scalar-relativistic PBE0 gives an isolated pair of neutral N and Ga atoms (lowest electronic state found, head-on collision, by centre-of-mass energy) (remark: not checked against measurements) a minimum interatomic separation R_min in a collision at 1 eV of 1.422 Å, a minimum interatomic separation R_min in a collision at 3 eV of 1.338 Å, a minimum interatomic separation R_min in a collision at 10 eV of 1.184 Å, a minimum interatomic separation R_min in a collision at 30 eV of 0.996 Å, a minimum interatomic separation R_min in a collision at 100 eV of 0.759 Å and a minimum interatomic separation R_min in a collision at 300 eV of 0.558 Å.